Simulation summary

cubic indium(III) fluoride (Pm-3m, cubic), -2% biaxial strain parallel to (110) / PBE / calculated direct band gap 4.121 eV; vs experiment: unstrained InF3 (R-3c): band gap = 8.2 eV